First-principles data

According to N12, In$_{5}$GaAsPSb$_{4}$ (space group Cm) has a ΔE$_{mix}$ vs. Cm In$_{5}$GaAs$_{2}$Sb$_{4}$ and Cm In$_{5}$GaP$_{2}$Sb$_{4}$ of -0.149 meV atom⁻¹.